rev-vdW-DF2//r2SCAN+rVV10 gives MeOH adsorbed on amorphous HfO2 with 6.7 OH per nm² (molecular adsorption, coverage 0.84 nm⁻²) (remark: not checked against measurements; one small patch, and a learned potential made the glass) an energy of adsorption, negative when adsorption is favorable of -0.99 eV. ωB97M-V//ωB97X-D3(BJ) predicts that gaseous TiF4(NMe3) (name: tetrafluoro(trimethylamine)titanium) has a titanium 3d content of the orbital containing the added electron in the relaxed negative ion of 76 %, a fluorine 2p content of the orbital containing the added electron in the relaxed negative ion of 14 %, a contribution from outside the free atoms' occupied shells to the extra electron's orbital in the optimised anion of 10 % and an rms radius of the added electron's orbital at the anion equilibrium geometry of 1.1 Å. RPBE gives the exchange of a host Al atom with a neighboring Al vacancy in monoclinic AlAu in P2_1/m, #11 (migration between crystallographically equivalent 2e Al sites (shortest contact 2.59 Å, to Au), jump length 2.94 Å, jump vector [-0.11, -0.5, 0.36] in units of the cell vectors, β = 92° setting) (remark: not checked against measurements) a migration energy E_m of 0.62 eV. rev-vdW-DF2 predicts that I* on Co(0001) (remark: this method missed its lab check) has an E_ad (negative = bound) of -3.25 eV and a ΔE_form (ref. HI(g) and H2(g)) of -2.13 eV. LAK on r2SCAN geometries predicts that an In atom (bonded to 6 O at 2.03 to 2.59 Å) in In-Ga-O in the amorphous phase (In:Ga at. ratio 3:1) (pristine structure from quench run 3) (remark: such values missed their lab check, which had only other elements; a learned potential made the glass) has a C_Q (e²qQ/h) of ¹¹⁵In of -348 MHz. LAK on r2SCAN geometries gives an O atom (bonded to 1 In and 2 Ga; 2.87 Å from the defect) at an O vacancy holding one H (charge +1; as H on metal; the missing O was bonded to 2 In and 1 Ga; nearest metals Ga at 1.5 Å, In at 2.2 Å, In at 2.7 Å, Ga at 3.5 Å and Ga at 3.6 Å) in InGaZnO4 quenched into the amorphous state at 270 K ps⁻¹ (remark: such values missed their lab check; a learned potential made the glass) a ¹⁷O QCC (C_Q) of 5.29 MHz. PBE0-D3(BJ)//ωB97X-D3(BJ) predicts that the gas-phase ion-pair formation e⁻ + SiH3(iBu) → SiH2(iBu)⁺ + H⁻ + e⁻ (remark: not checked against measurements) has a thermochemical threshold at 0 K of 9.89 eV. r2SCAN ΔSCF on r2SCAN+rVV10 geometries predicts that a Zn atom (in C2H5Zn; bonded to C, and to 2 N of the surface) of the adsorbed product of the step N-H* + ZnEt2 → N-ZnEt* + C2H6 on β-Si3N4(0001) with 6.0 NH2 and 6.0 NH per nm² (coverage 0.67 per nm²) (remark: its lab check passed, but had no case like this; its calibration, in a metal, may not carry over; the product may have lower forms) has a binding energy E_b of the zinc 2p3/2 level with respect to the vacuum level of the surface without adsorbates (calibrated to one measured line) of 1025.36 eV. PBEsol gives Mg substituting for Al at the Σ5 (310)[001] symmetric tilt grain boundary in CsCl-type NiAl (one solute atom per 0.78 nm²) (remark: not checked against measurements) a solute segregation energy to the energetically preferred site from a substitutional site in bulk NiAl (negative if bound) of -0.36 eV. r2SCAN ΔSCF on r2SCAN+rVV10 geometries predicts that an O atom (bonded to C, and to Si of the surface; accepting an H bond from O) of intact adsorbed hexafluoroacetylacetone (enol) on bare NiSi(010), in the setting Pnma, whose b is the shortest axis (coverage 0.89 per nm²) (remark: its lab check passed, but had no case like this; the thin slab distorts; the surface is metastable, as it has a lower form) has an O 1s core-level binding energy (CLBE, Fermi-level reference, aligned to one measured peak) of 532.34 eV. collision-limit rate theory on ωB97M-V//ωB97X-D3(BJ) gives the exchange reaction ScBr3(g) + BH3(g) → ScHBr2(g) + BH2Br(g) (remark: not checked against measurements; no saddle was found, and the real rate may be far lower; the pair may be trapped as a complex) a log10 k_∞ at 100 °C (upper limit, k_∞ in cm³ molecule⁻¹ s⁻¹) of -25.7, a log10 k_∞ at 200 °C (upper limit, k_∞ in cm³ molecule⁻¹ s⁻¹) of -21.8, a log10 k_∞ at 300 °C (upper limit, k_∞ in cm³ molecule⁻¹ s⁻¹) of -19.2 and a log10 k_∞ at 400 °C (upper limit, k_∞ in cm³ molecule⁻¹ s⁻¹) of -17.4. a collision-limit estimate on PBE0-D3(BJ) gives the gas-phase reaction PtCl3 → PtCl2 + Cl (remark: not checked against measurements; spin-orbit coupling is treated only roughly) a common logarithm of an upper bound on the high-pressure-limit rate constant in s⁻¹ at 200 °C of -5.9, a common logarithm of an upper bound on the high-pressure-limit rate constant in s⁻¹ at 300 °C of -2.2 and a common logarithm of an upper bound on the high-pressure-limit rate constant in s⁻¹ at 400 °C of 0.4. ωB97M-V//ωB97X-D3(BJ) gives the gas-phase dissociation AlCl(NMe2)⁺ → AlCl⁺ + NMe2 (remark: not checked against measurements) a ΔE_diss(0 K) of 3.99 eV. r2SCAN-D4//ωB97X-D3(BJ) gives GeCl3(OCH2CF3)(g) dissociating to GeCl3(g) and OCH2CF3(g) (remark: not checked against measurements) a bond strength (BDE, 0 K) of 3.36 eV. HSE06 on r2SCAN geometries predicts that Ni on Si's site at the C core of the basal 90° Shockley partial in SiC in P63mc (4H polytype, Burgers vector 1/3⟨1-100⟩, line along ⟨11-20⟩, glide plane (0001), core structure: glide set, with the double-period reconstruction, one defect per 12.3 Å of line) (remark: the same calculation in r2SCAN missed its lab check in Si) has a binding energy to the dislocation in charge state -1 (positive = attractive) of 1.16 eV, a binding energy to the dislocation in charge state 0 (positive = attractive) of 1.50 eV and a binding energy to the dislocation in charge state -2 (positive = attractive) of 0.74 eV. HSE06 gives interstitial vanadium in Si (charge 0, spin 5/2, about Td symmetry, nucleus: Si with 4 Si at 2.31 to 2.35 Å, 4.8 Å from the atom with the most spin, mean of 4 alike) (remark: the ground state is unsure; the isotropic part lacks core polarization) a ²⁹Si principal hyperfine coupling constant (smallest in magnitude) of -2.78 MHz, a ²⁹Si principal hyperfine coupling constant (intermediate in magnitude) of -2.80 MHz and a ²⁹Si A-tensor eigenvalue of greatest magnitude of -2.80 MHz.